Crystal; Symmetry; Method; Result
lanthanum iridium silicide (LaIrSi3); I4mm; r²SCAN; "density of states at the Fermi level with spin-orbit coupling 0.29 per eV per atom; cohesive energy with SOC 5.73 eV atom⁻¹"
La6AsTe3S2; C2/m; r²SCAN+rVV10; density of states at the Fermi level with spin-orbit coupling 0.40 per eV per atom
RhPt3; Pmmm; r²SCAN; "density of states at the Fermi level with spin-orbit coupling 1.28 per eV per atom; cohesive energy with SOC 5.20 eV atom⁻¹"
Hf-Ti-Al compound HfTi5Al3; P63/mcm; r²SCAN; "density of states at the Fermi level with spin-orbit coupling 1.00 per eV per atom; cohesive energy with SOC 4.78 eV atom⁻¹"
La5Si2Sb; I4/mcm; r²SCAN; density of states at the Fermi level with spin-orbit coupling 0.67 per eV per atom
Mn3SnN antiperovskite; -; r²SCAN; density of states at the Fermi level with spin-orbit coupling 0.33 per eV per atom
Rh-Pt-Cu compound Rh2Pt2Cu; C2/m; r²SCAN; "density of states at the Fermi level with spin-orbit coupling 1.24 per eV per atom; cohesive energy with SOC 4.99 eV atom⁻¹"
MgTaRh2; Fm-3m; r²SCAN; "density of states at the Fermi level with spin-orbit coupling 0.76 per eV per atom; cohesive energy with SOC 5.54 eV atom⁻¹"
Hf-Pt-Cu compound HfPt2Cu; Pmmn; r²SCAN; "density of states at the Fermi level with spin-orbit coupling 0.38 per eV per atom; cohesive energy with SOC 5.96 eV atom⁻¹"
Ca-Ag-Sn-Bi compound Ca3AgSn3Bi2; P-62m; r²SCAN+rVV10; density of states at the Fermi level with spin-orbit coupling 0.46 per eV per atom
Pd-Au-Sn compound Pd12AuSn3; P4/mmm; r²SCAN; density of states at the Fermi level with spin-orbit coupling 0.74 per eV per atom
Y-Sc-Ir compound Y4ScIr5; P4/mmm; r²SCAN; "density of states at the Fermi level with spin-orbit coupling 0.29 per eV per atom; cohesive energy with SOC 6.10 eV atom⁻¹"
Y4Bi2AsP; P2/m; r²SCAN+rVV10; density of states at the Fermi level with spin-orbit coupling 0.17 per eV per atom
palladium gold telluride (Pd8Au2Te); C2/m; r²SCAN; density of states at the Fermi level with spin-orbit coupling 0.53 per eV per atom
CuSbSe; Pmn21; r²SCAN; density of states at the Fermi level with spin-orbit coupling 0.36 per eV per atom
strontium copper gold arsenide (Sr2CuAu3As4); P-4m2; r²SCAN; density of states at the Fermi level with spin-orbit coupling 0.33 per eV per atom
In-Bi compound In7Bi5; Cm; r²SCAN+rVV10; density of states at the Fermi level with spin-orbit coupling 0.43 per eV per atom
indium zirconium telluride (InZrTe2); R3m; r²SCAN+rVV10; density of states at the Fermi level with spin-orbit coupling 0.56 per eV per atom
Fe5NiIr6; Cmmm; r²SCAN; "density of states at the Fermi level with spin-orbit coupling 0.29 per eV per atom; cohesive energy with SOC 5.64 eV atom⁻¹"
Y2AgAu4Ga3; P-4m2; r²SCAN; density of states at the Fermi level with spin-orbit coupling 0.48 per eV per atom
hafnium niobium carbide (Hf2NbC3); Immm; r²SCAN; "density of states at the Fermi level with spin-orbit coupling 0.25 per eV per atom; cohesive energy with SOC 7.82 eV atom⁻¹"
BaAu2InSn; P4/nmm; r²SCAN; density of states at the Fermi level with spin-orbit coupling 0.52 per eV per atom
Y-Ni-Pt compound Y2NiPt; Pmc21; r²SCAN; "density of states at the Fermi level with spin-orbit coupling 0.64 per eV per atom; cohesive energy with SOC 5.33 eV atom⁻¹"
niobium platinum carbide (Nb3PtC); Cmcm; r²SCAN; "density of states at the Fermi level with spin-orbit coupling 0.70 per eV per atom; cohesive energy with SOC 6.96 eV atom⁻¹"